Calculated properties

ScGe₂SbTe₅ [No. 156], Cl_Te (next to 6 Ge), x_Cl = 20% by r2SCAN+rVV10 => lattice parameter a 4.240 Å, lattice parameter c 16.71 Å, average distance from the impurity site to the 6 nearest atoms 2.965 Å, change in average atomic volume -0.507 %
delafossite CuAlO2 [R-3m], Ge substituting for Al, 1 in 7 by DFT (r2SCAN) => lattice parameter a 2.848 Å, lattice parameter c 17.29 Å, average distance from the impurity site to the 6 nearest atoms 1.915 Å, change in average atomic volume 2.262 %
MnFeNi₂ intermetallic [No. 47] by DFT (PBEsol) (remark: not the ground state) => lattice parameter a 2.442 Å, b 3.550 Å, lattice parameter c 4.901 Å, ρ_calc 8.918 g/cm3, average nearest-neighbor distance ⟨d_NN⟩ 2.442 Å, closest atom–atom distance 2.442 Å
ordered Zr₀.₅Ti₀.₅S₂ [No. 59], Bi_Ti, 1-in-4 replacement by DFT (PBE) => lattice parameter a 3.632 Å, b 4.988 Å, average distance from the impurity site to the 6 nearest atoms 2.743 Å
cotunnite-type SnCl₂ [No. 62], Sb_Sn, 1-in-8 replacement by rev-vdW-DF2 => lattice parameter a 7.802 Å, b 4.475 Å, lattice parameter c 9.175 Å, average distance from the impurity site to the 7 nearest atoms 3.118 Å, change in average atomic volume 3.067 %
HfSeS [No. 164], Bi_Hf (next to 6 Se), 1-in-12 replacement by PBE+D3(BJ) => lattice parameter a 3.679 Å, lattice parameter c 23.77 Å, average distance from the impurity site to the 6 nearest atoms 2.858 Å, change in average atomic volume 1.754 %
ordered Ga₀.₇₅Al₀.₂₅N [No. 215] by DFT (r2SCAN) => lattice parameter a 4.471 Å
TaNbAsP [No. 8], at a (010) biaxial strain of -0.75%, indices referred to the ordered structure's axes by DFT (PBE) => lattice parameter a 11.99 Å, b 3.449 Å, lattice parameter c 6.714 Å